Simulation summary

Crystal & System & Theory & Remark & Arrhenius activation energy of molecular desorption at 250 °C [eV] & log10(k_des/s⁻¹) for molecular desorption at 150 °C & log10(k_des/s⁻¹) for molecular desorption at 250 °C & log10(k_des/s⁻¹) for molecular desorption at 350 °C \\
\hline
clean TiN(100) surface & tris(cyclopentadienyl)lanthanum adsorbed on a full inhibitor layer of aniline (bound by aniline → C6H6N* + ½ H2; 4.5 per nm²), supercell area of 1.78 nm² & transition-state theory on rev-vdW-DF2//r2SCAN+rVV10 & not checked against measurements; its electronic state is in doubt; with estimated vibrations & 0.58 & 10.6 & 11.9 & 12.8 \\